{"formula": "IrCu3Ag2", "sg": "P-3m1", "xc": "PBEsol", "stiffness matrix element C33 [GPa]": 273.1, "stiffness matrix element C44 [GPa]": 48.91, "polycrystalline Poisson's ratio ν (Hill average)": 0.338, "longitudinal sound velocity vl (polycrystalline) [km/s]": 4.625, "shear sound speed (polycrystalline) [km/s]": 2.286, "θD^el [K]": 319.5}
{"formula": "CaPbCl4", "sg": "P4/mmm", "xc": "LDA", "stiffness matrix element C33 [GPa]": 96.40, "stiffness matrix element C44 [GPa]": 8.01, "polycrystalline Poisson's ratio ν (Hill average)": 0.364, "longitudinal sound velocity vl (polycrystalline) [km/s]": 4.024, "shear sound speed (polycrystalline) [km/s]": 1.863, "θD^el [K]": 214.4}
{"formula": "Ti5Ni3", "sg": "P4/mmm", "xc": "r2SCAN", "stiffness matrix element C33 [GPa]": 168.3, "stiffness matrix element C44 [GPa]": 67.78, "polycrystalline Poisson's ratio ν (Hill average)": 0.352, "longitudinal sound velocity vl (polycrystalline) [km/s]": 6.019, "shear sound speed (polycrystalline) [km/s]": 2.878, "θD^el [K]": 397.6}
{"formula": "LaY4Ag", "sg": "P4/mmm", "xc": "HSE06", "stiffness matrix element C33 [GPa]": 52.58, "stiffness matrix element C44 [GPa]": 28.38, "polycrystalline Poisson's ratio ν (Hill average)": 0.275, "longitudinal sound velocity vl (polycrystalline) [km/s]": 3.543, "shear sound speed (polycrystalline) [km/s]": 1.974, "θD^el [K]": 206.8}
{"formula": "HfRuIrSi2", "sg": "I-4m2", "xc": "HSE06", "stiffness matrix element C33 [GPa]": 402.9, "stiffness matrix element C44 [GPa]": 89.81, "polycrystalline Poisson's ratio ν (Hill average)": 0.290, "longitudinal sound velocity vl (polycrystalline) [km/s]": 5.697, "shear sound speed (polycrystalline) [km/s]": 3.099, "θD^el [K]": 415.3}
{"formula": "SrMgCu2Hg2", "sg": "P-3m1", "xc": "LDA", "stiffness matrix element C33 [GPa]": 84.15, "stiffness matrix element C44 [GPa]": 23.70, "polycrystalline Poisson's ratio ν (Hill average)": 0.328, "longitudinal sound velocity vl (polycrystalline) [km/s]": 3.648, "shear sound speed (polycrystalline) [km/s]": 1.845, "θD^el [K]": 226.5}
{"formula": "YPd5Sb", "sg": "P4/mmm", "xc": "PBEsol", "stiffness matrix element C33 [GPa]": 197.6, "stiffness matrix element C44 [GPa]": 68.27, "polycrystalline Poisson's ratio ν (Hill average)": 0.345, "longitudinal sound velocity vl (polycrystalline) [km/s]": 4.603, "shear sound speed (polycrystalline) [km/s]": 2.239, "θD^el [K]": 288.0}
{"formula": "YTi3Al8", "sg": "R3m", "xc": "PBEsol", "stiffness matrix element C33 [GPa]": 201.4, "stiffness matrix element C44 [GPa]": 89.74, "polycrystalline Poisson's ratio ν (Hill average)": 0.185, "longitudinal sound velocity vl (polycrystalline) [km/s]": 7.673, "shear sound speed (polycrystalline) [km/s]": 4.770, "θD^el [K]": 611.5}
{"formula": "Cd2MnS3", "sg": "P6_3mc", "xc": "PBEsol", "remark": "not the ground state", "stiffness matrix element C33 [GPa]": 95.68, "stiffness matrix element C44 [GPa]": 14.22, "largest single-site spin moment (m_max) [μ_B]": 4.244, "polycrystalline Poisson's ratio ν (Hill average)": 0.379, "longitudinal sound velocity vl (polycrystalline) [km/s]": 4.371, "shear sound speed (polycrystalline) [km/s]": 1.932}
{"formula": "ZrPtIn5", "sg": "P4/mmm", "xc": "PBEsol", "stiffness matrix element C33 [GPa]": 124.9, "stiffness matrix element C44 [GPa]": 23.78, "polycrystalline Poisson's ratio ν (Hill average)": 0.373, "longitudinal sound velocity vl (polycrystalline) [km/s]": 3.667, "shear sound speed (polycrystalline) [km/s]": 1.653, "θD^el [K]": 198.8}
{"formula": "BaMgAg2V2O8", "sg": "P-3", "xc": "PBEsol", "stiffness matrix element C33 [GPa]": 114.3, "stiffness matrix element C44 [GPa]": 32.10, "polycrystalline Poisson's ratio ν (Hill average)": 0.339, "longitudinal sound velocity vl (polycrystalline) [km/s]": 5.030, "shear sound speed (polycrystalline) [km/s]": 2.484, "θD^el [K]": 350.3}
{"formula": "Ti2Nb2C3", "sg": "I4/mmm", "xc": "PBEsol", "stiffness matrix element C33 [GPa]": 413.2, "stiffness matrix element C44 [GPa]": 118.2, "polycrystalline Poisson's ratio ν (Hill average)": 0.261, "longitudinal sound velocity vl (polycrystalline) [km/s]": 8.223, "shear sound speed (polycrystalline) [km/s]": 4.674, "θD^el [K]": 676.7}